## HfSn(BO₃)₂ (R-3, #148)
HSE results
electronic permittivity: 3.87
lowest optical vibration at Γ: 42 cm⁻¹
highest vibration at Γ, with the longitudinal shift: 1386 cm⁻¹